Calculated properties

DFT-r2SCAN predicts that B2 N3 Rh2 Y3 (space group I4/mmm) has a number of 2p electrons per nitrogen atom in filled states of 4.1 and a mean energy of the filled nitrogen 2p states measured from the Fermi level of -3.94 eV.
DFT-r2SCAN gives Ir3 La3 O11 (space group Pn-3) a number of 5d electrons per lanthanum atom in filled states of 1.1, a mean energy of the filled lanthanum 5d states measured from the Fermi level of -3.88 eV, a number of 4f electrons per lanthanum atom in filled states of 0.2, a mean energy of the filled lanthanum 4f states measured from the Fermi level of -2.78 eV, a number of 5d electrons per iridium atom in filled states of 6.6 and a mean energy of the filled iridium 5d states measured from the Fermi level of -3.66 eV.
DFT-r2SCAN gives Pd2 Sn1 Te1 (space group P-6m2) a number of 4d electrons per palladium atom in filled states of 9.3, a mean energy of the filled palladium 4d states measured from the Fermi level of -3.35 eV, a number of 5s electrons per tin atom in filled states of 1.5, a mean energy of the filled tin 5s states measured from the Fermi level of -7.63 eV, a number of 5p electrons per tin atom in filled states of 2.4 and a mean energy of the filled tin 5p states measured from the Fermi level of -3.43 eV.
r2SCAN+U gives atacamite (Cu$_{2}$(OH)$_{3}$Cl) a number of 3d electrons per copper atom in filled states of 9.2, a centroid of the occupied Cu 3d PDOS (E$_{VBM}$ = 0) of -3.33 eV, a number of 2p electrons per oxygen atom in filled states of 5.1, a centroid of the occupied O 2p PDOS (E$_{VBM}$ = 0) of -3.79 eV, a number of 1s electrons per hydrogen atom in filled states of 0.3 and a centroid of the occupied H 1s PDOS (E$_{VBM}$ = 0) of -6.19 eV.
DFT-r2SCAN gives Ca3 Cu1 Ni8 (space group R3m) a number of 3d electrons per nickel atom in filled states of 9.0, a mean energy of the filled nickel 3d states measured from the Fermi level of -1.71 eV, a number of 3d electrons per copper atom in filled states of 9.8 and a mean energy of the filled copper 3d states measured from the Fermi level of -2.39 eV.
DFT-r2SCAN predicts that La8 Pd5 Pt1 (space group I-4) has a number of 5d electrons per lanthanum atom in filled states of 2.1, a mean energy of the filled lanthanum 5d states measured from the Fermi level of -2.08 eV, a number of 4f electrons per lanthanum atom in filled states of 0.2, a mean energy of the filled lanthanum 4f states measured from the Fermi level of -2.18 eV, a number of 4d electrons per palladium atom in filled states of 9.2 and a mean energy of the filled palladium 4d states measured from the Fermi level of -3.59 eV.
r2SCAN+rVV10 predicts that C1 N3 Y8 (space group R-3m) has a number of 4d electrons per yttrium atom in filled states of 1.8, a mean energy of the filled yttrium 4d states measured from the Fermi level of -1.95 eV, a number of 2p electrons per carbon atom in filled states of 3.3, a mean energy of the filled carbon 2p states measured from the Fermi level of -2.24 eV, a number of 2p electrons per nitrogen atom in filled states of 4.1 and a mean energy of the filled nitrogen 2p states measured from the Fermi level of -3.72 eV.
DFT-r2SCAN predicts that BaCuPaS4 (space group P21/m) has a number of 5p electrons per barium atom in filled states of 6.0, a centroid of the occupied Ba 5p PDOS (E$_{VBM}$ = 0) of -13.24 eV, a number of 3d electrons per copper atom in filled states of 9.6, a centroid of the occupied Cu 3d PDOS (E$_{VBM}$ = 0) of -2.48 eV, a number of 6d electrons per protactinium atom in filled states of 2.7 and a number of 5f electrons per protactinium atom in filled states of 1.7.
r2SCAN+rVV10 predicts that As2 Au2 Cs3 Rb1 (space group Pm) has a number of 5p electrons per cesium atom in filled states of 6.0, a centroid of the occupied Cs 5p PDOS (E$_{VBM}$ = 0) of -9.90 eV, a number of 4p electrons per rubidium atom in filled states of 6.0, a centroid of the occupied Rb 4p PDOS (E$_{VBM}$ = 0) of -12.61 eV, a number of 5d electrons per gold atom in filled states of 9.7 and a centroid of the occupied Au 5d PDOS (E$_{VBM}$ = 0) of -3.91 eV.
DFT-r2SCAN predicts that Ga6 Ir4 La1 (space group P-6m2) has a number of 4s electrons per gallium atom in filled states of 1.1, a mean energy of the filled gallium 4s states measured from the Fermi level of -6.84 eV, a number of 4p electrons per gallium atom in filled states of 2.0 and a mean energy of the filled gallium 4p states measured from the Fermi level of -4.08 eV.
DFT-r2SCAN gives Al6 Pt1 Ru5 (space group Immm) a number of 4d electrons per ruthenium atom in filled states of 7.6, a mean energy of the filled ruthenium 4d states measured from the Fermi level of -2.08 eV, a number of 5d electrons per platinum atom in filled states of 9.0, a mean energy of the filled platinum 5d states measured from the Fermi level of -4.12 eV, a number of 3p electrons per aluminum atom in filled states of 2.0 and a mean energy of the filled aluminum 3p states measured from the Fermi level of -3.87 eV.
r2SCAN+U gives K2 Na1 Np1 O4 (space group P2/m) a number of 2p electrons per oxygen atom in filled states of 4.8 and a centroid of the occupied O 2p PDOS (E$_{VBM}$ = 0) of -2.85 eV.